Simulation summary

VReBr6 (P31m) was studied in r2SCAN+U+rVV10, where its density ρ equals 5.28 g cm⁻³ and its energy relative to the most stable decomposition products equals 16 meV per atom.
Within DFT-r2SCAN, SrCa3Mg2P4 (P21) is found to have a net magnetization of 0.00 μB/atom.
Within DFT-r2SCAN, VMn₂O₄ (C2/c) is found to have a computed Eg^dir of 0.60 eV.
Within DFT-PBE, half-Heusler IrTiAs is found to have a density ρ of 9.99 g cm⁻³, an energy relative to the most stable decomposition products of -37 meV per atom and a cohesive energy per atom of 6.02 eV per atom.